Relaxed structures from a DFT study of an N dangling bond (backed by two Si) near the interface of nitrided SiO2 on Si0.75Ge0.25(110) strained to Si

They can include metastable forms and reference structures, such as a clean host or a free molecule. Learned potentials proposed many of the starting structures, and made any amorphous part.

A reaction's end (Ge24H6N8O68Si131), relaxed in HSE06:
237
Lattice="10.8886 0 0 0 11.5491 0 -0.7137 -0.4219 31.6983" pbc="T T T"
Si 1.361 7.775 0.534
Si 2.532 5.649 0.705
Si 7.746 1.774 0.883
Si 7.953 5.546 0.934
Si 6.678 7.512 0.941
Si 2.823 9.541 0.902
Si 6.538 11.341 0.938
Si 7.963 9.46 1.042
Si 1.257 11.347 1.032
Si 2.335 1.902 1.079
Si 1.057 3.888 1.116
Si 6.527 3.717 1.163
Ge 10.806 7.614 2.627
Si 9.312 1.784 2.725
Si 3.785 5.733 2.76
Si 9.327 5.704 2.828
Si 3.772 1.763 2.945
Ge 5.305 7.549 2.896
Si 3.957 9.509 2.917
Si 9.356 9.521 2.909
Si 5.212 11.444 2.883
Si 10.722 11.428 2.917
Ge 5.102 3.752 3.014
Si 10.595 3.758 2.971
Si 7.95 1.813 4.687
Si 2.497 5.681 4.733
Si 1.135 7.574 4.737
Si 1.144 3.765 4.82
Si 6.631 3.76 4.842
Si 7.992 5.689 4.785
Ge 2.515 9.505 4.819
Si 6.583 11.469 4.791
Ge 2.469 1.794 4.906
Si 6.612 7.559 4.875
Ge 7.971 9.514 4.852
Si 1.092 11.419 4.879
Ge 9.281 1.793 6.695
Si 3.891 5.663 6.665
Si 9.326 5.703 6.718
Si 10.683 7.607 6.7
Ge 3.919 1.822 6.846
Si 5.292 3.772 6.765
Ge 10.699 3.766 6.78
Si 5.238 7.587 6.77
Si 3.905 9.514 6.775
Si 9.316 9.502 6.818
Si 5.285 11.415 6.766
Si 10.658 11.402 6.786
Ge 2.526 5.67 8.643
Si 1.143 7.617 8.645
Ge 1.157 -0.115 8.725
Si 7.945 1.804 8.687
Si 1.161 3.717 8.739
Si 6.602 3.723 8.694
Ge 7.96 5.68 8.676
Si 6.57 7.617 8.714
Si 2.545 9.491 8.694
Si 7.965 9.508 8.739
Si 6.616 11.425 8.707
Si 2.526 1.832 8.781
Si 9.309 1.798 10.617
Ge 5.233 3.742 10.645
Si 3.885 5.7 10.602
Si -0.164 7.64 10.619
Si 5.237 7.6 10.646
Si 3.848 9.475 10.65
Si -0.218 -0.115 10.678
Ge 5.227 -0.126 10.677
Si 3.839 1.812 10.712
Si -0.183 3.688 10.652
Ge 9.375 5.672 10.659
Si 9.326 9.517 10.66
Si 7.948 1.797 12.536
Ge 2.488 5.678 12.531
Si 1.174 -0.124 12.579
Si 1.15 3.692 12.579
Si 6.602 3.695 12.589
Ge 7.942 5.668 12.636
Si 1.124 7.639 12.588
Si 6.554 7.603 12.586
Si 2.531 9.517 12.594
Ge 7.968 9.514 12.64
Si 6.587 -0.091 12.658
Si 2.528 1.786 12.66
Ge -0.17 -0.151 14.547
Ge 9.287 1.803 14.502
Si -0.233 3.747 14.464
Si 5.237 3.667 14.482
Ge 3.935 5.656 14.491
Si -0.217 7.599 14.533
Si 5.262 7.648 14.53
Si 3.903 9.559 14.517
Si 5.293 -0.117 14.642
Si 3.869 1.764 14.618
Si 9.344 5.671 14.568
Si 9.316 9.493 14.623
Si 1.111 3.725 16.348
Si 6.536 3.692 16.399
Si 2.5 5.594 16.369
Ge 1.28 7.62 16.4
Si 6.669 7.666 16.414
Si 2.587 9.598 16.449
Si 2.428 1.815 16.506
Ge 7.928 1.785 16.526
Ge 7.912 5.643 16.499
Si 1.112 -0.131 16.557
Si 8.076 9.519 16.628
Si 6.584 -0.201 16.668
Si 3.923 5.64 18.177
Si 5.22 7.564 18.203
Si 5.209 3.714 18.299
Si -0.157 3.777 18.289
Si 9.444 5.706 18.308
Si 3.743 1.783 18.442
Si 9.347 1.872 18.433
Si -0.006 7.512 18.368
Si 3.804 9.382 18.446
Si -0.245 -0.067 18.527
Si 5.071 -0.106 18.55
Si 9.483 9.387 18.588
O 0.946 3.978 19.512
O 6.33 4.002 19.507
O 3.198 5.849 19.64
O 2.748 8.901 19.631
H 8.495 1.931 19.651
O 5.953 7.456 19.668
O 0.718 0.236 19.824
O 9.071 5.931 19.921
N 0.655 7.097 19.973
O 8.622 9.042 19.955
O 5.621 0.403 20.072
N 3.157 1.414 20.1
Si 1.864 8.071 20.732
Si 1.661 1.053 20.841
Si 10.289 6.348 20.948
Si 4.614 1.291 21.035
Si 1.051 3.922 21.134
Si 5.999 4.038 21.101
Si 3.449 5.688 21.233
Si 5.92 7.135 21.244
O 4.952 2.846 21.311
O 0.902 2.349 21.484
N 5.193 5.548 21.517
Si 8.541 8.468 21.475
O 1.126 9.243 21.581
O 2.514 4.433 21.651
O 7.426 7.326 21.717
N -0.216 4.893 21.81
O 7.33 3.562 21.905
N 2.834 7.169 21.894
O 9.835 7.585 21.902
O 2.004 0.121 22.102
O 5.149 8.297 22.076
O 8.287 9.776 22.362
O 4.674 0.666 22.516
O 8.251 0.917 22.532
Si 1.722 10.221 22.711
Si 7.81 2.433 22.992
Si 3.818 8.133 22.977
O 3.095 9.55 23.241
Si 8.048 11.032 23.321
Si 10.01 4.515 23.371
O 9.177 3.113 23.559
Si 5.521 0.764 23.891
O 6.487 2.11 23.935
O 8.984 5.664 23.857
O 0.676 10.395 23.89
O 6.544 11.053 23.925
O 0.471 4.48 24.278
O 4.245 7.586 24.445
O 9.063 10.843 24.552
O 6.748 6.837 24.742
O 4.435 0.67 25.096
Si -0.333 10.607 25.098
Si 8.162 6.158 25.166
Si 5.33 6.998 25.499
O 0.786 6.807 25.639
Si 0.919 5.174 25.657
O 0.049 0.406 25.915
O 4.79 5.557 25.929
O 9.047 7.299 25.885
O 2.386 4.624 26.064
H 7.891 5.029 26.063
O -0.202 9.3 26.051
Si -0.372 7.722 26.369
Si 4.172 -0.073 26.511
O 5.082 10.168 26.541
O -0.232 4.723 26.701
Si 3.815 4.704 26.853
O 5.553 7.762 26.922
O 2.667 10.976 26.898
O 4.656 3.332 27.075
Si -0.416 0.772 27.417
O 8.995 0.116 27.583
O 4.676 0.856 27.716
O -0.451 2.346 27.714
Si 5.659 9.185 27.67
O 7.185 9.639 27.939
O -0.291 7.472 27.966
Si -0.194 3.896 28.069
Si 4.839 2.322 28.326
O 3.538 5.332 28.323
Si 1.935 10.681 28.328
O 0.653 0.089 28.422
O 1.525 9.146 28.62
Si 8.242 10.658 28.596
O 1.254 4.115 28.732
O 9.598 4.535 29.069
O 4.817 9.218 29.082
O 6.199 2.277 29.198
Si 0.685 7.868 29.186
O 3.645 2.727 29.317
O 9.389 9.756 29.278
Si 2.295 5.188 29.36
O 1.71 6.671 29.484
O 2.97 11.035 29.542
O 7.494 0.026 29.693
O 8.572 2.453 30.066
Si 7.257 1.544 30.209
H 0.43 1.533 30.348
Si 4.01 10.005 30.266
Si 9.095 3.919 30.472
H -0.232 1.293 30.579
N -0.096 8.026 30.729
H 2.782 0.977 30.787
Si 9.681 9.334 30.803
Si 3.457 3.115 30.873
N 2.642 4.642 30.949
O 8.021 4.893 31.182
O 4.994 10.881 31.197
O 3.136 9.078 31.276
H 5.072 7.129 31.447
N 2.689 1.732 31.459
O 4.908 3.387 31.503
O -0.57 3.686 31.472
O 8.276 8.924 31.46
O -0.58 10.631 31.546
